DFT results

Within r2SCAN meta-GGA, Si₄CN₃ (Cmmm) (remark: doubtful) is found to have a formation energy of 0.40 eV per atom. Within DD-r2SCANH, CaInI₃ (R3m) is found to have a theoretical band gap of 5.13 eV. CeIrAl₄Ge₂ (P4/mmm) was studied in PBEsol+SOC (remark: doubtful: the average over energy may be far from the value at the Fermi level itself, and can even change the other way), where its density of states within about 0.2 eV of the Fermi level equals 1.151 states/eV per atom. Within r2SCAN+rVV10, Ti5MnRh4 (P4/mmm) is found to have a density of states within about 0.2 eV of the Fermi level of 0.660 states/eV per atom. Within DFT (PBEsol), Ag₂BiGaS₄ (I4̄2m) (same cell size and shape as Ag₂InGaS₄) is found to have a theoretical smallest direct gap of 1.118 eV. Within MACE-MPA-0 (machine-learned potential), Ta2RuCo3Ni2 (Cmmm) is found to have a shear modulus (Hill average) of 120.6 GPa, a Young's modulus (Hill average) of 310.6 GPa, a Poisson's ratio (Hill average) of 0.288, a longitudinal speed of sound in a polycrystal of 5.738 km/s, a transverse speed of sound in a polycrystal of 3.130 km/s and an elastic Debye temperature of 444.6 K. CuZnSi2O6 (P3m1) was studied in DFT (PBEsol), where its reflectance at 589 nm equals 13.31 %, its refractive index at 589 nm equals 1.904, its extinction coefficient at 589 nm equals 0.594, its refractive index at 193 nm equals 1.892 and its extinction coefficient at 193 nm equals 0.463. Within r2SCAN meta-GGA, Y₂TeS (R3̄m) is found to have a volume of 25.1 Å³ per atom. Within vdW-DF2, KAgO₂ (C2/m) is found to have a volume of 17.9 Å³ per atom. Li5AsO5 (C2/m) was studied in r2SCAN meta-GGA (remark: doubtful), where its hole mass (harmonic mean over directions) equals 2.340 m_e. HfTiNi (Pnma) was studied in r2SCAN meta-GGA, where its theoretical band gap equals 0.00 eV. BaTi2O5 (Pnma) (+1.6% uniaxial strain along [010]) was studied in HSE06 hybrid DFT, where its theoretical smallest direct gap equals 4.618 eV. Within DFT-LDA, CrZn₁₂ (Im3̄) (same cell size and shape as CrAl₁₂) is found to have a density of states within about 0.4 eV of the Fermi level of 0.420 states/eV per atom, a spin polarisation near the Fermi level of 0.91 % and a largest spin moment on one atom of 2.844 μB. La₂SbSe (Fd3̄m) was studied in r2SCAN meta-GGA, where its volume equals 31.8 Å³ per atom. Within HLE16, Li₉NSe₃ (Pm3̄m) (same cell size and shape as Li₉NS₃) is found to have a median energy of the optical transitions of 7.534 eV. Within DFT (PBEsol), TiSe (Pnma) (+0.8% uniaxial strain parallel to [001]) is found to have a density of states within about 0.2 eV of the Fermi level of 0.551 states/eV per atom, an energy relative to the unstrained cell of 0.366 meV/atom and a uniaxial stress, positive in tension of 0.890 GPa. LaYO₃ (Imma) ((100)-plane biaxial strain: -2%) was studied in DFT (PBEsol), where its volume equals 14.8 Å³ per atom. Within r2SCAN0, Cu₂MnSiS₃Se (Cm) (at a pressure of 5 GPa) is found to have a theoretical band gap of 3.39 eV. anatase TiO2 (I41/amd) (-1.5% uniaxial strain along [100]) was studied in MS0, where its onset of strong absorption (10 per μm) equals 3.479 eV, its reflectance at 589 nm equals 19.38 %, its refractive index at 589 nm equals 2.572, its extinction coefficient at 589 nm equals 0.000, its refractive index at 193 nm equals 1.939 and its extinction coefficient at 193 nm equals 1.083. When unstrained TiO2 (anatase, I41/amd) is measured, the refractive index is 2.49. Within r2SCAN meta-GGA, Pt₆Se (R3̄m) is found to have a volume of 15.8 Å³ per atom. Nb₂Co₂GeSi (Pmc2₁) was studied in PET-OMat-S (machine-learned potential) (remark: without LO-TO splitting), where its highest zone-center phonon equals 419 cm⁻¹. IrCo₂Ni₂ (P4/n) was studied in r2SCAN meta-GGA (remark: doubtful: two programs disagree under PBEsol), where its magnetic moment equals 1.22 μB per atom. InBiSb2S3Te3 (Cm) (Cm order with 100% unlike pairs) was studied in rev-vdW-DF2, where its formation energy equals -0.28 eV per atom. CoPt12Ni3 (P4/mmm) was studied in MACE-MPA-0 (machine-learned potential), where its elastic constant C44 equals 100.8 GPa, its Poisson's ratio (Hill average) equals 0.351, its longitudinal speed of sound in a polycrystal equals 4.378 km/s, its transverse speed of sound in a polycrystal equals 2.096 km/s and its elastic Debye temperature equals 286.8 K. Within DFT-LDA, rocksalt ScN (Fm3̄m) ((001) in-plane biaxial strain of +1%, no out-of-plane cell relaxation) is found to have a density of states within about 0.2 eV of the Fermi level of 0.027 states/eV per atom. Within mBEEF, BaPd₅ (F4̄3m) is found to have a theoretical band gap of 0.00 eV. CuSnO2 (Imma) was studied in rVV10 (remark: not the ground state), where its density of states within about 0.2 eV of the Fermi level equals 0.370 states/eV per atom, its spin polarisation near the Fermi level equals 14.39 % and its largest spin moment on one atom equals 0.422 μB. Within DFT-LDA, alpha-Ti (P6₃/mmc) (shear strain of +4.5% between the [0001] and [112̄0] directions) is found to have a mean Fermi velocity of 2.477 10⁵ m/s. SnGaBO4 (Pnma) was studied in revTPSS, where its electron effective mass equals 0.69 electron masses. Within DFT (PBEsol), CdGeS₂ (P4/mmm) is found to have a theoretical band gap of 0.00 eV. Within PBEsol+DMFT, MnCu₅As (P4/mmm) (at a pressure of 20 GPa) is found to have a largest lasting moment of a d shell in the paramagnet of 3.436 μB and a largest instantaneous moment of a d shell of 3.579 μB. Within rev-vdW-DF2, Sn2ZrSe5Te (P3m1) (on the lattice of Sn2TiSe5Te) is found to have a density of states within about 0.2 eV of the Fermi level of 0.233 states/eV per atom.